According to r2SCAN+U, triclinic Mg2O5W in No. 2 (non-spin-polarized) has an energy of formation of -2.7 eV/atom.
At the r2SCAN+rVV10 level, monoclinic Bi5Cd2In2Li5 in No. 12 shows a bulk modulus of 31 GPa.